Calculated properties

A Sb_Se center (site 4 of 6) in a sheet of ordered Hf0.8Zr0.2S0.8Se1.2 (Sb doping level: 16.7%) was studied in vdW-DF-cx, where its calculated gap between filled and empty levels equals 0.000 eV. Within HSEsol, a (001)-oriented surface of Pt2Ni (space group I4/mmm) (22.0 Å slab) is found to have a calculated band gap of 0.00 eV. Within DFT-PBEsol, a (110)-oriented surface of Pd3CuIn2 (space group P4/mmm) (4.6 Å slab) is found to have a calculated band gap of 0.00 eV. Within OFR2, the (101) surface of ScHf4Zn5 (space group P4/mmm) (9.6 Å film) is found to have a work function of 3.86 eV.